Simulation summary

formula	symmetry	case	theory	theoretical band gap [eV]	measured
AcLu3O4Se2	Cm	-	HSE12s	2.88	-
GeSi2	P-3m1	-1.5% biaxial strain in the (0001) plane	GW (G₀W₀@LDA)	0.79	-
tetragonal Sc4AuAg3	P4/mmm	-	r2SCAN+SOC	0.00	-
4H-germanium carbide	-	-	hybrid DFT (HSE06)	3.00	-
SnSiGe2	Pmm2	-2.4% uniaxial strain along [100]	TPSS	0.00	-
SrTiO3	Imma	-	HISS	4.10	SrTiO3 (perovskite): band gap 3.2 eV (n-type anode, band-gap light photon energy)
monoclinic Bi2Si2O7	C2/m	at 12 GPa	hybrid DFT (HSE06)	4.10	-
orthorhombic ordered W0.8Mo0.2	Fmmm	-	hybrid DFT (HSE06)	0.00	-
monoclinic HfSnS3Se	Pm	-	HSE06+D3(BJ)	0.51	-
tetragonal Fe2CoNiPd4P4	I-42m	+4.5% shear strain between [100] and [001]	hybrid DFT (HSE06)	0.00	-
hexagonal TaRuCo	P6_3/mmc	+3% uniaxial strain along [0001], other dimensions held	MS2	0.00	-
TaPtAl	F-43m	-	DFT (r2SCAN)	0.82	-
NbCuNi6	Cmmm	at 8 GPa	DFT (PBEsol)	0.00	-
orthorhombic RbKPdBr4	Pmmm	at 3 GPa	DFT (r2SCAN)	1.28	-
orthorhombic Al3As2Bi	Imm2	on the lattice of Al3As2Sb	DD-RSH-CAM	1.18	-
Cs2SrPb2Se4	C2/m	-1.5% biaxial strain in the (001) plane	optPBE-vdW	1.16	-